Simulation summary

[r²SCAN] LuNiAg [Cmcm, orthorhombic]: cell volume per atom = 18.0 Å^3/atom
[r2SCAN+rVV10] Sr5N3 [C2/m]: cell volume per atom = 25.8 Å^3/atom
[HSE06+D3] WBS4 [P21, monoclinic]: cell volume per atom = 18.4 Å^3/atom
[r2SCAN+rVV10] Na2CaBr4 [I4/mmm, tetragonal]: cell volume per atom = 28.9 Å^3/atom
[r²SCAN] KSrSiTe3 [Cmce, orthorhombic]: cell volume per atom = 38.0 Å^3/atom
[r²SCAN] SrSF [Cmce, orthorhombic]: cell volume per atom = 20.1 Å^3/atom
[r²SCAN] Mg2ZnTe3O12 [P-31m, trigonal]: cell volume per atom = 11.4 Å^3/atom
[r2SCAN+rVV10] Na4CuAgAs2 [C2/m, monoclinic]: cell volume per atom = 21.2 Å^3/atom